{"formula": "decomposition of surface-bound CH₃CH₂I to surface-bound C₂H₅ and I on Ru(0001) with 9.8 coadsorbed CO per nm²", "case": "1.02 nm² cell", "xc": "harmonic transition-state theory on RPBE//rev-vdW-DF2", "remark": "the reactant is unbound in this method, so this means little", "log₁₀ of the forward rate constant kf (s⁻¹) at 200 °C": 1.8, "log₁₀ of the forward rate constant kf (s⁻¹) at 300 °C": 3.7, "log₁₀ of the forward rate constant kf (s⁻¹) at 400 °C": 5.0}